Computed values

Crystal  Symmetry  Case  Functional  Remark  Result
4H-silicon carbide  -  germanium dopant on a silicon site paired with a silicon-on-carbon antisite, Si_h–C_k site pair, total magnetization 1 μ_B (q = +1) and 0 μ_B (q = 0)  HSE  the same atoms are lower as another defect; such values missed their lab check  emission width at 0 K (electron capture at charge +1) 0.40 eV
cubic yttrium oxide  Ia-3, No. 206  hafnium dopant on an yttrium site, Y sublattice position coordinated by 6 O atoms, mean separation 2.28 Å, total spin magnetization 1 μB (charge state 0), 0 μB (charge state -1), metastable state of the 0 defect  DD-r2SCAN  a lower electronic state was found; the host also self-traps holes; such values missed their lab check  emission width at 0 K (hole capture at charge -1) 0.46 eV
beta-gallium oxide  -  calcium dopant on a gallium site paired with a gallium vacancy, Ga sites: CN = 4 to O, d_avg = 1.84 Å, and CN = 6 to O, d_avg = 2.00 Å, M = 2 μB (q = 0), 1 μB (q = -1)  r²SCAN  the same atoms are lower as another defect; the spin is unsure; such values missed their lab check  emission width at 0 K (electron capture at charge 0) 0.50 eV
alpha-alumina  -  molybdenum at an interstitial site, total magnetization (μB): 1 for q = +5, 2 for q = +4  HSE  the same atoms are lower as another defect; an unsure charge correction; such values missed their lab check  emission width at 0 K (electron capture at charge +5) 0.74 eV